First-principles data

LDA (VWN) gives wurtzite InAs (P63mc) (remark: doubtful: it includes the strain energy of another functional's geometry) an energy difference ΔE with respect to the zincblende phase of 9.54 meV/atom.
GGA-PBE predicts that RbPbI2Br (P4/mmm) (at 3 GPa) has a dilatation ΔV/V of -12.74 %.
MACE-MPA-0 (machine-learned potential) gives TiNbCo6 (P-6m2) a formation energy per atom of -0.18 eV atom⁻¹.
r²SCAN gives 1T-PtSe2 (-2.25% biaxial strain in the (0001) plane) an electronic DOS in a window of about ±0.2 eV centered on the Fermi energy of 0.183 states/eV per atom and a mean carrier speed at the Fermi energy of 4.323 10⁵ m/s.
r²SCAN+rVV10 gives ZrTaTe4 (P-3m1) (+1.5% uniaxial strain along [11-20], other dimensions held) an electronic DOS in a window of about ±0.2 eV centered on the Fermi energy of 0.524 states/eV per atom.
GGA-PBEsol gives ilmenite-type MnSnO3 (R-3) (at 3 GPa) a maximum site-projected spin moment of 4.293 μB.
LDA predicts that Pb2HfNbO6 (P4/mmm) has an atomic volume of 13.2 Å^3/atom.
PW91 gives Ga2CS (P3m1) (on the lattice of Al2CS) a calculated band gap of 1.20 eV.